SnSi<sub>4</sub>Ge<sub>4</sub>C in Cm (+0.75% isotropic strain within the (100) plane) was studied in r²SCAN, where its longest distance from Ge to its first shell of neighbours equals 2.632 Å and its strain normal to the (100) plane equals -0.306 %.

ordered MnSi<sub>0.5</sub>Ge<sub>0.5</sub> in P2<sub>1</sub> (+1.6% isotropic strain within the (001) plane) was studied in GGA-PBEsol, where its longest distance from Ge to its first shell of neighbours equals 2.875 Å and its strain normal to the (001) plane equals -0.940 %.

Sn3Ge3Cl16 in P1 (+4.5% uniaxial strain along [100]) was studied in r²SCAN+rVV10, where its longest distance from Ge to its first shell of neighbours equals 2.505 Å and its mean transverse strain equals -0.729 %.

Ba<sub>3</sub>Sr<sub>3</sub>Pb<sub>2</sub>SbGe<sub>3</sub> in C2 (-1% isotropic strain within the (010) plane) was studied in r²SCAN, where its longest distance from Ge to its first shell of neighbours equals 2.888 Å and its strain normal to the (010) plane equals 0.650 %.

Within r²SCAN, PdGe<sub>2</sub> in Cmce (uniaxially strained by +3% along [001]) is found to have a longest distance from Ge to its first shell of neighbours of 2.685 Å and a mean transverse strain of -0.967 %.

ordered Ge<sub>0.125</sub>Si<sub>0.875</sub> in Cm (-0.8% isotropic strain within the (010) plane) was studied in r²SCAN, where its longest distance from Ge to its first shell of neighbours equals 2.386 Å and its strain normal to the (010) plane equals 0.389 %.

Ge7C in Pmm2 was studied in r²SCAN, where its longest distance from Ge to its first shell of neighbours equals 2.513 Å.

Within r²SCAN+D3(BJ), PdGeSe<sub>4</sub> in P2/m (+3% isotropic strain within the (100) plane) is found to have a longest distance from Ge to its first shell of neighbours of 2.590 Å and a strain normal to the (100) plane of -3.553 %.

Ge<sub>2</sub>N<sub>2</sub>O in Cmc2<sub>1</sub> (uniaxially strained by -2% along [010]) was studied in GGA-PBEsol, where its longest distance from Ge to its first shell of neighbours equals 1.832 Å and its mean transverse strain equals 0.253 %.

LaCe<sub>2</sub>Fe<sub>3</sub>Ge<sub>9</sub> in Fmm2 (+0.5% isotropic strain within the (001) plane) was studied in r²SCAN, where its longest distance from Ge to its first shell of neighbours equals 2.341 Å and its strain normal to the (001) plane equals -0.391 %.

ZrPtGe in Pnma (+0.5% biaxial strain in the (001) plane) was studied in r²SCAN, where its longest distance from Ge to its first shell of neighbours equals 2.907 Å and its strain normal to the (001) plane equals -0.370 %.

GeSi<sub>5</sub> in C222 (-1.5% isotropic strain within the (001) plane) was studied in HSE, where its longest distance from Ge to its first shell of neighbours equals 2.378 Å and its strain normal to the (001) plane equals 1.102 %.

Within r²SCAN, Cs<sub>3</sub>AuGe<sub>4</sub> in Pmmn (uniaxially strained by -1.5% along [010]) is found to have a longest distance from Ge to its first shell of neighbours of 2.739 Å and a mean transverse strain of 0.317 %.

SnGe<sub>2</sub>SiO<sub>8</sub> in Cmmm (uniaxially strained by -0.8% along [010]) was studied in r²SCAN, where its longest distance from Ge to its first shell of neighbours equals 1.908 Å and its mean transverse strain equals 0.090 %.

Within HSE, α-PbO2-type GeO<sub>2</sub> is found to have a longest distance from Ge to its first shell of neighbours of 1.934 Å.

Ge6Se5Te in C2/m (-0.5% uniaxial strain along [010]) was studied in r²SCAN, where its longest distance from Ge to its first shell of neighbours equals 3.170 Å and its mean transverse strain equals 0.155 %.

Within r²SCAN, GeSi<sub>6</sub>C in Amm2 (uniaxially strained by -0.75% along [001]) is found to have a longest distance from Ge to its first shell of neighbours of 2.368 Å and a mean transverse strain of 0.203 %.

Ru<sub>5</sub>Ge in Cmmm was studied in r²SCAN, where its longest distance from Ge to its first shell of neighbours equals 2.781 Å.

ZrTi<sub>3</sub>Co<sub>2</sub>Ni<sub>2</sub>Ge<sub>4</sub> in Pm (at a pressure of 3 GPa) was studied in r²SCAN, where its longest distance from Ge to its first shell of neighbours equals 2.742 Å and its change in volume equals -1.688 %.

Y<sub>3</sub>Ge<sub>7</sub> in Cmmm was studied in r²SCAN, where its longest distance from Ge to its first shell of neighbours equals 3.106 Å.

SnSi<sub>3</sub>C<sub>2</sub>Ge<sub>2</sub> in Cm (at a pressure of 1.5 GPa) was studied in r²SCAN, where its longest distance from Ge to its first shell of neighbours equals 2.769 Å and its change in volume equals -1.479 %.

Within r²SCAN, NiGe2 in Cmce (-2% biaxial strain in the (010) plane) is found to have a longest distance from Ge to its first shell of neighbours of 3.099 Å and a strain normal to the (010) plane of 1.490 %.

Ti4Si3Ge in P2/m (+1.5% uniaxial strain along [100]) was studied in r²SCAN, where its longest distance from Ge to its first shell of neighbours equals 3.010 Å and its mean transverse strain equals -0.365 %.

Ba<sub>3</sub>Ga<sub>2</sub>Ge<sub>2</sub> in Immm (-2.4% isotropic strain within the (001) plane) was studied in r²SCAN, where its longest distance from Ge to its first shell of neighbours equals 2.547 Å and its strain normal to the (001) plane equals 1.678 %.

In<sub>4</sub>PbGe<sub>3</sub>Te<sub>4</sub> in Pm (+1.5% isotropic strain within the (001) plane) was studied in r²SCAN+D3(BJ), where its longest distance from Ge to its first shell of neighbours equals 2.769 Å and its strain normal to the (001) plane equals -1.014 %.

Within r²SCAN, Sc<sub>6</sub>SnGeS<sub>4</sub> in C2/m (uniaxially strained by -1% along [010]) is found to have a longest distance from Ge to its first shell of neighbours of 2.753 Å and a mean transverse strain of 0.283 %.

ordered Si<sub>0.5</sub>Ge<sub>0.25</sub>Sn<sub>0.25</sub> in Pmm2 was studied in r²SCAN, where its longest distance from Ge to its first shell of neighbours equals 2.600 Å.

ordered TiSi<sub>0.5</sub>Ge<sub>0.5</sub> in C2/m (-0.5% isotropic strain within the (100) plane) was studied in r²SCAN, where its longest distance from Ge to its first shell of neighbours equals 3.128 Å.

Within r²SCAN, SnIn<sub>2</sub>GeP<sub>4</sub> in Fmm2 (+1.5% isotropic strain within the (001) plane) is found to have a longest distance from Ge to its first shell of neighbours of 2.372 Å and a strain normal to the (001) plane of -2.269 %.